[r²SCAN+rVV10] α-cristobalite SiO2(101) with 4.9 single silanols per nm², reaction O-Mo(NtBu)2(NMe2)* + H2O → O-Mo(NtBu)2(OH)* + HNMe2 (co-reactant's ligand exchange; following O-H* + Mo(NtBu)2(NMe2)2 → O-Mo(NtBu)2(NMe2)* + HNMe2; the grafted Mo is bonded to one O of the surface), 1.63 nm² cell: lower bound on the transition state's imaginary frequency = 706 cm-1